Calculated properties

r²SCAN+rVV10 predicts that Ba3Bi2O6 (barium bismuth oxide) in I4/mmm, tetragonal has an E_form of -2.25 eV atom⁻¹.
r²SCAN gives Ba3Ga4O9 (barium gallium oxide) in P-1, triclinic an E_form of -2.53 eV atom⁻¹.